r2SCAN+rVV10 run on Ag2BiGeO5 [P21/c] finished: theoretical band gap = 0.60 eV
r2SCAN+rVV10 run on Au3Mn2Sb3 [F-43m, cubic] finished: theoretical band gap = 0.00 eV
HSE06+D3 run on Sb2SiSe5 [C2/m] finished: theoretical band gap = 0.76 eV
HSE06 run on NaSb2Si2O6N [R32, rhombohedral] finished: theoretical band gap = 3.67 eV
HSE06 with spin-orbit coupling run on Pb2Ba3Ra2Te4 [R-3m, rhombohedral] finished: theoretical band gap = 0.37 eV
r2SCAN+rVV10 run on Pb2ZrO5 [P21/c] finished: theoretical band gap = 1.33 eV
HSE06 run on Be4BP [I-4, tetragonal] finished: theoretical band gap = 0.00 eV
HSE06 run on Mn2RaN2 [P-3m1, trigonal] finished: theoretical band gap = 0.00 eV